r2SCAN+rVV10 predicts that Fr2HgPo2 (space group C2/m, no. 12) has a hole effective mass m_h* at 25° to the [101] axis of 0.50 m₀, an effective hole mass parallel to b of 0.54 m₀ and a valence-band hole effective mass at an angle of 26° to c of 1.6 m₀.
GW (G0W0@r2SCAN) gives GeMoO8Y2 (space group I-4, no. 82) a computed band gap of 4.61 eV.
r²SCAN predicts that CP2Y6 (space group P21/c, no. 14) has an average Bader charge of Y of 1.14 e, an average Bader charge of C of -2.39 e and an average Bader charge of P of -2.22 e.
r²SCAN predicts that Mn2NbV (space group Fm-3m, no. 225) has a CIELAB lightness of 76, an a* value of 0.00, a b* value of 0.00 and a metric chroma C*_ab of 0.00.